formula; space group; theory; film's extinction coefficient k at 365 nm; film's refractive index n at 365 nm
Ir₂MoO₆; P4₂/mnm, No. 136; r²SCAN+U, with independent particles; 0.96; 2.75
TaNb₂VIr₄Ge₄; Pm, No. 6; r²SCAN, with independent particles; 2.65; 2.98